DFT results

Measurements on the (110) surface of GaP (F-43m) find a surface energy of 0.94 J/m² ((110) face, fracture energy, fracture experiments). GGA-PBEsol predicts that a (110)-oriented surface of zinc blende gallium phosphide (#216) (3.8 Å film) has a surface energy of 0.70 J/m2.
RPBE gives a (11-20)-oriented surface of trigonal In2AlP2As (#156) (6.2 Å film) an electron affinity of 4.38 eV.
Measurements on MnSi (P213) find a formation enthalpy of -14.48 kcal/mol (298 K). LDA predicts that B20 manganese monosilicide (remark: doubtful: it includes the strain energy of another functional's geometry) has a formation energy of -0.55 eV/atom.
PBE+D3(BJ) predicts that a neutral cesium monovacancy in CsCl-type cesium hydride (32-atom cell, H-rich) (remark: doubtful: it includes the strain energy of another functional's geometry) has a formation energy of 1.87 eV.